Simulation summary

[DFT-HSE06] BaTiF6 (space group Fm-3m): computed smallest direct band-gap energy Eg,dir = 7.20 eV, computed Eg^SOC = 7.18 eV
[DFT-r2SCAN] Sr2As2S5 (space group Pca21): computed smallest direct band-gap energy Eg,dir = 1.56 eV
[DFT-HSE06] NpRb2O4 (space group I4/mmm): computed smallest direct band-gap energy Eg,dir = 3.47 eV
[DFT-HSE06] two-layer pseudowollastonite (CaSiO3): computed smallest direct band-gap energy Eg,dir = 6.58 eV, computed Eg^SOC = 6.54 eV
[DFT-HSE06] C4H10DyN3O12 (space group P-1) (remark: 4f levels left out): computed smallest direct band-gap energy Eg,dir = 5.19 eV
[DFT-HSE06] AuAgCs4Br2 (space group I4/mmm): computed smallest direct band-gap energy Eg,dir = 1.86 eV, computed Eg^SOC = 1.77 eV, computed lowest direct bandgap including spin-orbit interaction = 1.77 eV
[GW (G0W0@r²SCAN)] cubic pyrochlore Ta2Ca2O7: computed smallest direct band-gap energy Eg,dir = 4.62 eV, quasiparticle weight at the valence band maximum = 0.76, Z factor at the conduction band edge = 0.80, computed Eg^SOC = 4.56 eV, computed lowest direct bandgap including spin-orbit interaction = 4.56 eV
[DFT-HSE06] Nb2Sr4O9 (space group Immm): computed smallest direct band-gap energy Eg,dir = 4.36 eV, computed Eg^SOC = 4.35 eV
[DFT-HSE06] Cu(NH3)2Br (space group C2/c): computed smallest direct band-gap energy Eg,dir = 3.50 eV, computed Eg^SOC = 3.50 eV
[r²SCAN+rVV10] ScTl2RbBr6 (space group R-3): computed smallest direct band-gap energy Eg,dir = 3.44 eV, computed Eg^SOC = 3.29 eV
[DFT-HSE06] CsSe2IO8 (space group C2/m): computed smallest direct band-gap energy Eg,dir = 3.71 eV, computed Eg^SOC = 3.57 eV, computed lowest direct bandgap including spin-orbit interaction = 3.74 eV
[r²SCAN+rVV10] Ba8As5I (space group I-4): computed smallest direct band-gap energy Eg,dir = 1.35 eV, computed Eg^SOC = 1.29 eV
[DFT-r2SCAN] BiScGeO5 (space group C2/c): computed smallest direct band-gap energy Eg,dir = 3.08 eV, computed Eg^SOC = 2.65 eV
[r²SCAN+rVV10] PaCsOS2 (space group P21/m): computed smallest direct band-gap energy Eg,dir = 2.51 eV, computed Eg^SOC = 2.32 eV
[DFT-r2SCAN] Zn4Er8Ba5O21 (space group I4/m) (remark: 4f levels left out): computed smallest direct band-gap energy Eg,dir = 3.96 eV
[r²SCAN+U] CrIn2SrF8 (space group P-1): computed smallest direct band-gap energy Eg,dir = 2.05 eV
[DFT-HSE06] ZnCsSbTe3 (space group Cmcm): computed smallest direct band-gap energy Eg,dir = 0.45 eV, computed Eg^SOC = 0.11 eV, computed lowest direct bandgap including spin-orbit interaction = 0.40 eV
[DFT-HSE06] NH4SbCl6 (space group C2/c): computed smallest direct band-gap energy Eg,dir = 3.41 eV, computed Eg^SOC = 3.41 eV, computed lowest direct bandgap including spin-orbit interaction = 3.41 eV
[DFT-HSE06] Sn2CoF11 (space group Ibam): computed smallest direct band-gap energy Eg,dir = 3.23 eV, computed Eg^SOC = 3.22 eV
[r²SCAN+rVV10] ReCs2Cl6 (space group Fm-3m): computed smallest direct band-gap energy Eg,dir = 2.00 eV, computed Eg^SOC = 1.81 eV
[DFT-HSE06] PtY6O12 (space group R-3): computed smallest direct band-gap energy Eg,dir = 0.79 eV
[DFT-HSE06] GeAt2 (space group R-3m): computed smallest direct band-gap energy Eg,dir = 1.79 eV, computed Eg^SOC = 1.11 eV, computed lowest direct bandgap including spin-orbit interaction = 1.11 eV
[DFT-HSE06] Gd2O2(CO3) (space group Ama2): computed smallest direct band-gap energy Eg,dir = 5.96 eV
[DFT-HSE06] C4H6CuO6 (space group P21/c): computed smallest direct band-gap energy Eg,dir = 4.46 eV
[DFT-HSE06] NiSrIO6 (space group C2): computed smallest direct band-gap energy Eg,dir = 2.49 eV, computed Eg^SOC = 2.37 eV
[DFT-HSE06] LiKB2Br8 (space group R-3): computed smallest direct band-gap energy Eg,dir = 5.97 eV, computed Eg^SOC = 5.82 eV, computed lowest direct bandgap including spin-orbit interaction = 5.91 eV
[GW (G0W0@r²SCAN)] W2Ta2O11 (space group R-3m): computed smallest direct band-gap energy Eg,dir = 4.85 eV, quasiparticle weight at the valence band maximum = 0.75, Z factor at the conduction band edge = 0.81, computed Eg^SOC = 4.67 eV, computed lowest direct bandgap including spin-orbit interaction = 4.69 eV
[GW (G0W0@r²SCAN)] ordered ZnSe0.5S0.5 (space group P3m1): computed smallest direct band-gap energy Eg,dir = 3.05 eV, quasiparticle weight at the valence band maximum = 0.79, Z factor at the conduction band edge = 0.81, computed Eg^SOC = 2.94 eV, computed lowest direct bandgap including spin-orbit interaction = 2.94 eV
[DFT-HSE06] Cr2LaTlO8 (space group P4/nnc): computed smallest direct band-gap energy Eg,dir = 3.75 eV, computed Eg^SOC = 3.75 eV, computed lowest direct bandgap including spin-orbit interaction = 3.75 eV
[DFT-HSE06] In3BiS4 (space group Cc): computed smallest direct band-gap energy Eg,dir = 1.20 eV, computed Eg^SOC = 1.05 eV, computed lowest direct bandgap including spin-orbit interaction = 1.07 eV
[DFT-HSE06] Cs3PO3S (space group P21/m): computed smallest direct band-gap energy Eg,dir = 5.03 eV, computed Eg^SOC = 5.03 eV
[DFT-HSE06] SnPt2Ti2Ge (space group Pm): computed smallest direct band-gap energy Eg,dir = 1.41 eV, computed Eg^SOC = 1.34 eV, computed lowest direct bandgap including spin-orbit interaction = 1.34 eV